## trigonal VS2 (vanadium sulfide) (space group P-3m1), at the lattice parameters of SeS2
LDA results
net moment: 0.3 μB per atom

## trigonal SrHfP2O8 (space group P-3)
r²SCAN results
onset of strong absorption (10 per μm): 6.043 eV
reflectance at 589 nm: 7.090 %
refractive index at 589 nm: 1.726
extinction coefficient at 589 nm: 0.000
refractive index at 193 nm: 2.152
extinction coefficient at 193 nm: 0.475